PET-OMAD-S (machine-learned potential) run on MgZnO2 (space group R-3m), -0.8% uniaxial strain along [1-100] (remark: without LO-TO splitting) finished: maximum zone-center phonon frequency (no LO-TO splitting) = 537 1/cm
DFT-PBEsol run on HfNi2Ga (space group Fm-3m), on the lattice of TaNi2Ga finished: average DOS within approximately ±0.2 eV of the Fermi level = 0.680 states/eV per atom, avg. Fermi velocity v_F = 3.618 10⁵ m/s, largest local spin magnetic moment μ_spin = 0.000 μ_B